According to hybrid DFT (HSE06), a Na_C center in diamond (carbon) (charge 0, spin 3/2, about Td symmetry, nucleus: C with 3 C at 1.48 Å and 1 Na at 1.90 Å, with the most spin, mean of 4 alike) has a smallest-magnitude principal value of the ¹³C hyperfine tensor of 6.68 MHz, an intermediate-magnitude principal value of the ¹³C hyperfine tensor of 6.68 MHz, a largest-magnitude principal value of the ¹³C hyperfine tensor of 72.1 MHz and a core-polarization correction to the ¹³C Fermi-contact hyperfine coupling of -25.9 MHz.